First-principles data

- MgCrB4 [P6/mmm, No. 191]: r2SCAN meta-GGA C_abs/V of a small sphere in water (400–700 nm) 14 μm²/μm³, C_abs/V of a small sphere in water (700–1350 nm) 5.2 μm²/μm³
- Yb2MgIrO6 [R-3, No. 148]: r2SCAN meta-GGA J_s 0.30 T, Fermi-level spin polarization -100 %
- BaBiSe3 [C2/m, No. 12]: r2SCAN+rVV10 size of the Bi NMR quadrupolar coupling C_Q 358 MHz, frequency of the uppermost Bi NQR line 59.6 MHz
- NbTcO4 [I41md, No. 109]: HSE06 hybrid DFT calculated band gap 1.90 eV